Computed values

crystal	space group	theory	hole eff. mass (directional harmonic avg.) [m0]	median photon energy hν for optical transitions [eV]
LaLuTa2N4O2	Fmm2	mBEEF	0.477	4.949